First-principles data

| Compound | Case | Method | Remark | Result |
|---|---|---|---|---|
| a rearranged form of hydroxylated tetragonal SrTiO3(001), SrO-ended, with OH that bridge two Sr and lattice OH, after replacing 6.6 OH per nm² by Br | 1.21 nm² cell | r²SCAN+rVV10 | a rebuilt layer, which a real surface needn't reach | average Bader charge on added Br atoms coordinated to 2 Sr -0.78 e; average Br-Sr distance for added Br with 2 bonded Sr neighbors 2.955 Å |
| initially clean ZrN(100) after O-for-N substitution at 2.4 nm⁻² | simulation cell with a 0.84 nm² cross-section parallel to the surface | r²SCAN+rVV10 | - | average Bader charge on added O atoms coordinated to 5 Zr -1.52 e; average O-Zr distance for added O with 5 bonded Zr neighbors 2.374 Å |
| initially bare hexagonal La2O3(0001), after adsorbing 3.3 HBr per nm² | 1.20 nm² cell | r²SCAN+rVV10 | a rebuilt layer, which a real surface needn't reach | average Bader charge on added Br atoms coordinated to 3 La -0.75 e; average Br-La distance for added Br with 3 bonded La neighbors 3.183 Å |
| Br-covered Al(100) at a coverage of 9.4 Br atoms/nm², starting from the clean surface | simulation cell with a 1.27 nm² cross-section parallel to the surface | r²SCAN+rVV10 | a rebuilt layer, which a real surface needn't reach | average Bader charge on added Br atoms coordinated to 1 Al -0.78 e; average Br-Al distance for added Br with 1 bonded Al neighbors 2.256 Å |
| I-covered Ru(10-10) at a coverage of 8.7 I atoms/nm², starting from the clean surface | simulation cell with a 0.92 nm² cross-section parallel to the surface | r²SCAN+rVV10 | its electronic state is in doubt; r2SCAN+rVV10's magnetism here may be an artefact | average Bader charge on added I atoms coordinated to 4 Ru 0.00 e; average I-Ru distance for added I with 4 bonded Ru neighbors 2.720 Å |